Calculated properties

Within hybrid DFT (HSE06), Ti on Hf's site next to interstitial H in HfZrO4 [Pc] (polar orthorhombic phase, Hf and Zr in alternate (001) planes, charge -2, spin 1/2, about C1 symmetry, nucleus: Ti with 7 O at 2.05 to 2.51 Å, part of the defect and with the most spin) (remark: transition-metal guests' couplings missed their lab check; much of the isotropic part may be the PAW potential's error; the orbital term is left out, and may be large) is found to have a smallest-magnitude principal value of the ⁴⁷Ti hyperfine tensor of 20.4 MHz, a principal value of A(⁴⁷Ti) with the second-largest magnitude of 37.4 MHz, a ⁴⁷Ti hyperfine matrix eigenvalue with the largest absolute value of 81.2 MHz and a core-polarization contribution to the ⁴⁷Ti isotropic hyperfine coupling of 62.4 MHz. Substitutional W on the Ti site (W<sub>Ti</sub>) in rutile TiO<sub>2</sub> (charge 0, spin 1, about Cs symmetry, nucleus: Ti with 6 O at 1.88 to 2.01 Å, 2.89 Å from the atom with the most spin) was studied in hybrid DFT (HSE06) (remark: hardly checked against measurements for such a metal; much of the isotropic part may be the PAW potential's error; the orbital term is left out, and may be large), where its smallest-magnitude principal value of the ⁴⁷Ti hyperfine tensor equals 0.30 MHz, its principal value of A(⁴⁷Ti) with the second-largest magnitude equals -0.71 MHz, its ⁴⁷Ti hyperfine matrix eigenvalue with the largest absolute value equals 0.88 MHz and its core-polarization contribution to the ⁴⁷Ti isotropic hyperfine coupling equals 1.87 MHz.